According to r²SCAN, Pb15Zr16MoO48 [P1] (remark: the magnetic order is undecided) has a magnetic moment of 0.1 μB/atom.

At the PBEsol level, Ni2Mn3O8 [C2/m] shows a magnetic moment of 0.4 μB/atom.

At the r²SCAN level, Zr₅Al₄ [P6₃/mcm] shows a magnetic moment of 0.0 μB/atom.

According to HSE06, Ag₂MgGeTe₄ [I4̄] has a magnetic moment of 0.0 μB/atom.

According to r2SCAN+rVV10, Tl₄PbSe₃ [I4/mcm] has a magnetic moment of 0.0 μB/atom.

At the rev-vdW-DF2 level, HfTa₂Te₆ [C2/m] shows a magnetic moment of 0.0 μB/atom.

According to r2SCAN+rVV10, Cu₂GeSeS₂ [Imm2] has a magnetic moment of 0.0 μB/atom.

According to revTPSS, ZrTiN [Pmmn] has a magnetic moment of 0.0 μB/atom.

At the r²SCAN level, HfZr3BN3 [Pm-3m] shows a magnetic moment of 0.0 μB/atom.

According to r²SCAN, SrPdIn [Pnma] has a magnetic moment of 0.0 μB/atom.

According to r2SCAN+rVV10, SrMo₆Te₆ [P6̄] has a magnetic moment of 0.0 μB/atom.

According to r²SCAN, Y₂Rh₂Si [Immm] has a magnetic moment of 0.0 μB/atom.

At the r²SCAN level, ScRh₂Tl [Fm3̄m] shows a magnetic moment of 0.0 μB/atom.

At the r2SCAN+rVV10 level, KCuSc₂Se₄ [Cmcm] shows a magnetic moment of 0.0 μB/atom.

At the r²SCAN level, B2 LaMg [Pm-3m] shows a magnetic moment of 0.0 μB/atom.

At the optB86b-vdW level, Pd₂AuTe₆ [P3̄1m] shows a magnetic moment of 0.0 μB/atom.

According to r²SCAN, SrLaMgRuO₆ [P2₁] has a magnetic moment of 0.0 μB/atom.

At the r²SCAN level, MgHfIr₂ [Fm3̄m] shows a magnetic moment of 0.0 μB/atom.

At the r²SCAN level, Pb₄Zr₃TiO₁₂ (PZT 75/25) [I4mm] shows a magnetic moment of 0.0 μB/atom.

According to r2SCAN+rVV10, RbScO2 [R-3m] has a magnetic moment of 0.0 μB/atom.

At the r2SCAN+rVV10 level, CsK₃ [P6₃/mmc] (remark: the magnetic order is undecided) shows a magnetic moment of 0.1 μB/atom.

According to r2SCAN+rVV10, Nb2NiSe4 [P-3m1] (remark: the magnetic order is undecided) has a magnetic moment of 0.2 μB/atom.

According to r²SCAN, RuTe₈S₇O₃₂ [P1] (remark: the magnetic order is undecided) has a magnetic moment of 0.0 μB/atom.

At the r²SCAN level, Nb₅W₂ [I4/mmm] shows a magnetic moment of 0.0 μB/atom.